Simulation summary

1. Ru5Nb3B2 in P4/mbm, r2SCAN-relaxed structure: HSE06 + Boltzmann transport with a constant mean free path (remark: not checked against measurements) transverse orbital magnetoresistance Δρ/ρ (averaged over three axes, with field times mean free path at 100 T nm) 0.50 %, transverse orbital magnetoresistance Δρ/ρ (averaged over three axes, with field times mean free path at 1000 T nm) 31 %, longitudinal orbital magnetoresistance Δρ/ρ (averaged over three axes, with field times mean free path at 100 T nm) 0.23 %, longitudinal orbital magnetoresistance Δρ/ρ (averaged over three axes, with field times mean free path at 1000 T nm) 11 %
2. LaCuSn in P63/mmc, r2SCAN structure: r²SCAN+SOC + Boltzmann transport with a constant mean free path (remark: not checked against measurements) transverse orbital magnetoresistance Δρ/ρ (averaged over three axes, with field times mean free path at 100 T nm) 1.9 %, transverse orbital magnetoresistance Δρ/ρ (averaged over three axes, with field times mean free path at 1000 T nm) 86 %, longitudinal orbital magnetoresistance Δρ/ρ (averaged over three axes, with field times mean free path at 100 T nm) 0.31 %, longitudinal orbital magnetoresistance Δρ/ρ (averaged over three axes, with field times mean free path at 1000 T nm) 7.6 %
3. RuNbB in Pmma, r²SCAN geometry, b < c < a setting: r²SCAN+SOC + Boltzmann transport with a constant mean free path (remark: not checked against measurements) transverse orbital magnetoresistance Δρ/ρ (averaged over three axes, with field times mean free path at 100 T nm) 1.9 %, transverse orbital magnetoresistance Δρ/ρ (averaged over three axes, with field times mean free path at 1000 T nm) 58 %, longitudinal orbital magnetoresistance Δρ/ρ (averaged over three axes, with field times mean free path at 100 T nm) 0.59 %, longitudinal orbital magnetoresistance Δρ/ρ (averaged over three axes, with field times mean free path at 1000 T nm) 9.9 %
4. LiMg2Tl in Fm-3m, r2SCAN structure: HSE06 + Boltzmann transport with a constant mean free path (remark: not checked against measurements; the lattice has imaginary phonons at 295 K in one or more functionals) transverse orbital magnetoresistance Δρ/ρ (averaged over three axes, with field times mean free path at 100 T nm) 2.8 %, transverse orbital magnetoresistance Δρ/ρ (averaged over three axes, with field times mean free path at 1000 T nm) 87 %, longitudinal orbital magnetoresistance Δρ/ρ (averaged over three axes, with field times mean free path at 100 T nm) 1.7 %, longitudinal orbital magnetoresistance Δρ/ρ (averaged over three axes, with field times mean free path at 1000 T nm) 34 %
5. GaIrLi2 in F-43m, r2SCAN-relaxed structure: r²SCAN + Boltzmann transport with a constant mean free path (remark: not checked against measurements) transverse orbital magnetoresistance Δρ/ρ (averaged over three axes, with field times mean free path at 100 T nm) 0.55 %, transverse orbital magnetoresistance Δρ/ρ (averaged over three axes, with field times mean free path at 1000 T nm) 20 %, longitudinal orbital magnetoresistance Δρ/ρ (averaged over three axes, with field times mean free path at 100 T nm) 0.23 %, longitudinal orbital magnetoresistance Δρ/ρ (averaged over three axes, with field times mean free path at 1000 T nm) 5.3 %
6. Pt9Sc5Si7 in P-6, r2SCAN-relaxed structure: r²SCAN+SOC + Boltzmann transport with a constant mean free path (remark: not checked against measurements) transverse orbital magnetoresistance Δρ/ρ (averaged over three axes, with field times mean free path at 100 T nm) 1.3 %, transverse orbital magnetoresistance Δρ/ρ (averaged over three axes, with field times mean free path at 1000 T nm) 54 %, longitudinal orbital magnetoresistance Δρ/ρ (averaged over three axes, with field times mean free path at 100 T nm) 0.71 %, longitudinal orbital magnetoresistance Δρ/ρ (averaged over three axes, with field times mean free path at 1000 T nm) 24 %
7. Ga2Y in P6/mmm, r2SCAN-relaxed structure: LAK + Boltzmann transport with a constant mean free path (remark: not checked against measurements; the lattice has imaginary phonons at 295 K in one or more functionals) transverse orbital magnetoresistance Δρ/ρ (averaged over three axes, with field times mean free path at 100 T nm) 0.60 %, transverse orbital magnetoresistance Δρ/ρ (averaged over three axes, with field times mean free path at 1000 T nm) 24 %, longitudinal orbital magnetoresistance Δρ/ρ (averaged over three axes, with field times mean free path at 100 T nm) 0.25 %, longitudinal orbital magnetoresistance Δρ/ρ (averaged over three axes, with field times mean free path at 1000 T nm) 12 %
8. CuHfSi in Pnma, r2SCAN-optimized geometry with lattice parameters b < a < c: HSE06 + Boltzmann transport with a constant mean free path (remark: not checked against measurements) transverse orbital magnetoresistance Δρ/ρ (averaged over three axes, with field times mean free path at 100 T nm) 1.5 %, transverse orbital magnetoresistance Δρ/ρ (averaged over three axes, with field times mean free path at 1000 T nm) 46 %, longitudinal orbital magnetoresistance Δρ/ρ (averaged over three axes, with field times mean free path at 100 T nm) 0.98 %, longitudinal orbital magnetoresistance Δρ/ρ (averaged over three axes, with field times mean free path at 1000 T nm) 27 %
9. Zn5Ba in Cmcm, r2SCAN-relaxed structure, c < b < a: r²SCAN+SOC + Boltzmann transport with a constant mean free path (remark: not checked against measurements) transverse orbital magnetoresistance Δρ/ρ (averaged over three axes, with field times mean free path at 100 T nm) 3.9 %, transverse orbital magnetoresistance Δρ/ρ (averaged over three axes, with field times mean free path at 1000 T nm) 76 %, longitudinal orbital magnetoresistance Δρ/ρ (averaged over three axes, with field times mean free path at 100 T nm) 1.3 %, longitudinal orbital magnetoresistance Δρ/ρ (averaged over three axes, with field times mean free path at 1000 T nm) 20 %
10. IrLuSi in Pnma, r2SCAN-optimized geometry with lattice parameters b < a < c: r²SCAN+SOC + Boltzmann transport with a constant mean free path (remark: not checked against measurements) transverse orbital magnetoresistance Δρ/ρ (averaged over three axes, with field times mean free path at 100 T nm) 0.90 %, transverse orbital magnetoresistance Δρ/ρ (averaged over three axes, with field times mean free path at 1000 T nm) 34 %, longitudinal orbital magnetoresistance Δρ/ρ (averaged over three axes, with field times mean free path at 100 T nm) 0.24 %, longitudinal orbital magnetoresistance Δρ/ρ (averaged over three axes, with field times mean free path at 1000 T nm) 8.1 %
11. Mo3TlTe3 in P63/m, r2SCAN-relaxed structure: r²SCAN + Boltzmann transport with a constant mean free path (remark: not checked against measurements; without dispersion, so weakly bound layers or chains may lie too far apart; its Fermi surface is small, so slight doping could change this greatly) transverse orbital magnetoresistance Δρ/ρ (averaged over three axes, with field times mean free path at 100 T nm) 0.80 %, transverse orbital magnetoresistance Δρ/ρ (averaged over three axes, with field times mean free path at 1000 T nm) 58 %, longitudinal orbital magnetoresistance Δρ/ρ (averaged over three axes, with field times mean free path at 100 T nm) 0.50 %, longitudinal orbital magnetoresistance Δρ/ρ (averaged over three axes, with field times mean free path at 1000 T nm) 30 %
12. Al2Ru2LaB in P4/mmm, r2SCAN-relaxed structure: PBEsol + Boltzmann transport with a constant mean free path (remark: not checked against measurements) transverse orbital magnetoresistance Δρ/ρ (averaged over three axes, with field times mean free path at 100 T nm) 1.7 %, transverse orbital magnetoresistance Δρ/ρ (averaged over three axes, with field times mean free path at 1000 T nm) 61 %, longitudinal orbital magnetoresistance Δρ/ρ (averaged over three axes, with field times mean free path at 100 T nm) 0.51 %, longitudinal orbital magnetoresistance Δρ/ρ (averaged over three axes, with field times mean free path at 1000 T nm) 14 %
13. Ga4NiLu in Cmcm, r2SCAN-relaxed structure, a < c < b: HSE06 + Boltzmann transport with a constant mean free path (remark: not checked against measurements) transverse orbital magnetoresistance Δρ/ρ (averaged over three axes, with field times mean free path at 100 T nm) 2.7 %, transverse orbital magnetoresistance Δρ/ρ (averaged over three axes, with field times mean free path at 1000 T nm) 56 %, longitudinal orbital magnetoresistance Δρ/ρ (averaged over three axes, with field times mean free path at 100 T nm) 1.6 %, longitudinal orbital magnetoresistance Δρ/ρ (averaged over three axes, with field times mean free path at 1000 T nm) 26 %
14. Li2Ga in Cmcm, r2SCAN structure, axes c < a < b: PBEsol + Boltzmann transport with a constant mean free path (remark: not checked against measurements) transverse orbital magnetoresistance Δρ/ρ (averaged over three axes, with field times mean free path at 100 T nm) 1.3 %, transverse orbital magnetoresistance Δρ/ρ (averaged over three axes, with field times mean free path at 1000 T nm) 24 %, longitudinal orbital magnetoresistance Δρ/ρ (averaged over three axes, with field times mean free path at 100 T nm) 0.26 %, longitudinal orbital magnetoresistance Δρ/ρ (averaged over three axes, with field times mean free path at 1000 T nm) 7.7 %
15. Au2Lu5Te2 in Cmce, r²SCAN geometry, b < c < a setting: LAK + Boltzmann transport with a constant mean free path (remark: not checked against measurements; without dispersion, so weakly bound layers or chains may lie too far apart) transverse orbital magnetoresistance Δρ/ρ (averaged over three axes, with field times mean free path at 100 T nm) 4.0 %, transverse orbital magnetoresistance Δρ/ρ (averaged over three axes, with field times mean free path at 1000 T nm) 94 %, longitudinal orbital magnetoresistance Δρ/ρ (averaged over three axes, with field times mean free path at 100 T nm) 2.0 %, longitudinal orbital magnetoresistance Δρ/ρ (averaged over three axes, with field times mean free path at 1000 T nm) 31 %
16. LaZn5 in P6/mmm, r2SCAN structure: LAK + Boltzmann transport with a constant mean free path (remark: not checked against measurements) transverse orbital magnetoresistance Δρ/ρ (averaged over three axes, with field times mean free path at 100 T nm) 1.7 %, transverse orbital magnetoresistance Δρ/ρ (averaged over three axes, with field times mean free path at 1000 T nm) 39 %, longitudinal orbital magnetoresistance Δρ/ρ (averaged over three axes, with field times mean free path at 100 T nm) 0.76 %, longitudinal orbital magnetoresistance Δρ/ρ (averaged over three axes, with field times mean free path at 1000 T nm) 15 %